We ran r²SCAN shifted to the HSE06 gap on Cs<sub>3</sub>MnO<sub>3</sub> in P-1 and found that its threshold energy for direct absorption of 1 per micrometer is 3.26 eV, its calculated absorption edge offset above E<sub>g</sub> is 0.13 eV, its threshold energy for direct absorption of 10 per micrometer is 4.26 eV, its direct absorption coefficient at 589 nm is 0.00 per μm and its η<sub>max</sub> of an ideal 0.5 μm thick solar cell (direct transitions only) is 2.3 %.

We ran r²SCAN+U+rVV10 shifted to the HSE06 gap on Mn<sub>4</sub>(C<sub>2</sub>O<sub>4</sub>)(PO<sub>4</sub>)<sub>2</sub>·2H<sub>2</sub>O in P2<sub>1</sub>/c and found that its threshold energy for direct absorption of 1 per micrometer is 4.32 eV, its calculated absorption edge offset above E<sub>g</sub> is 0.62 eV, its threshold energy for direct absorption of 10 per micrometer is 6.42 eV, its direct absorption coefficient at 589 nm is 0.00 per μm and its η<sub>max</sub> of an ideal 0.5 μm thick solar cell (direct transitions only) is 0.2 %.

When C<sub>2</sub>P<sub>4</sub>O<sub>4</sub>S<sub>4</sub>F<sub>4</sub> in P2/c is calculated with r²SCAN+rVV10 shifted to the HSE06 gap, the threshold energy for direct absorption of 1 per micrometer is 5.15 eV, the calculated absorption edge offset above E<sub>g</sub> is 0.19 eV, the threshold energy for direct absorption of 10 per micrometer is 5.21 eV, the direct absorption coefficient at 589 nm is 0.00 per μm and the η<sub>max</sub> of an ideal 0.5 μm thick solar cell (direct transitions only) is 0.0 %.

We ran r²SCAN shifted to the HSE06 gap on Be<sub>4</sub>H<sub>7</sub>F in Pmn2<sub>1</sub> and found that its threshold energy for direct absorption of 1 per micrometer is 7.28 eV, its calculated absorption edge offset above E<sub>g</sub> is 0.12 eV, its threshold energy for direct absorption of 10 per micrometer is 7.83 eV, its direct absorption coefficient at 589 nm is 0.00 per μm and its η<sub>max</sub> of an ideal 0.5 μm thick solar cell (direct transitions only) is 0.0 %.